Simulation summary

Q: What does HSE06 give for ordered AlP0.5Sb0.5 (R3m) (+2.25% [0001] uniaxial strain) (remark: without LO-TO splitting)?
A: The highest-frequency Γ mode without LO–TO splitting is 427 cm-1.

Q: What does PBEsol give for Cs3H2F (Immm) (+1.5% biaxial strain in the (001) plane, other dimensions held) (remark: without LO-TO splitting)?
A: The highest-frequency Γ mode without LO–TO splitting is 597 cm-1.

Q: What does r2SCAN give for GaB2P3 (P3m1) (under 8 GPa pressure) (remark: without LO-TO splitting)?
A: The highest-frequency Γ mode without LO–TO splitting is 805 cm-1.

Task: estimate the vdW-DF result for NbNi2 (Fd-3m) (remark: without LO-TO splitting).
Answer: highest-frequency Γ mode without LO–TO splitting 350 cm-1